DFT results

Q: What does B3LYP-D4/C-PCM give for the third transition state in the aqueous cleavage of the Sn-N bond of Sn(OH)3-NHSn(OH)3 (a cluster model of the oxidised surface of a nitride of Sn) by HF2⁻ (3 further explicit waters, etchant at 1 mol/L, a path on which the metal first binds the new group; at this point: Sn-N breaks)?
A: The internuclear distance of the scissile Sn–N bond to the leaving group is 3.672 Å and the imaginary frequency (absolute value) is 50 cm^-1.

Task: estimate the ωB97X-D3(BJ) result for the reaction SnCl4(g) + SiH3N(CH3)2(g) → Sn(N(CH3)2)Cl3(g) + SiH3Cl(g) (ligand exchange).
Answer: length of the new tin–nitrogen bond in the first reaction product 1.98 Å, Mayer bond order (MBO) of the newly formed Sn–N bond in the first product 0.97, q_Hirshfeld(Sn) in product 1 0.58 e, Si-Cl distance (new bond, second product) 2.05 Å, Mayer's bond order for the new silicon-chlorine bond in the second-listed product 1.13 and Hirshfeld charge on Si in the second product 0.34 e